{"compound": "CsCl-type nickel titanium", "method": "optB86b-vdW", "unit-cell edge length a [Å]": 2.987, "observed": "a = 3.01 Å (CsCl type)"}